Computed values

- hexagonal Si3 Ti5 [P6$_3$/mcm, no. 193], structure type Mn$_5$Si$_3$, tensile axis ∥ [10$\bar{1}$0], other σ$_{ij}$ = 0: r²SCAN distance between the Ti-Si neighbours that the load stretches most (at 0% tensile strain) 2.560 Å, distance between the Ti-Si neighbours that the load stretches most (at 1% tensile strain) 2.580 Å, distance between the Ti-Si neighbours that the load stretches most (at 2.5% tensile strain) 2.612 Å, distance between the Ti-Si neighbours that the load stretches most (at 5% tensile strain) 2.670 Å, distance between the Ti-Si neighbours that the load stretches most (at 7.5% tensile strain) 2.732 Å, distance between the Ti-Si neighbours that the load stretches most (at 10% tensile strain) 2.800 Å